crystal & symmetry & functional & volume [Å3/atom] \\
\hline
ordered Cd0.5Zn0.5Te & P3m1 & PET-OMAD-S+D3(BJ) (machine-learned potential) & 29.9 \\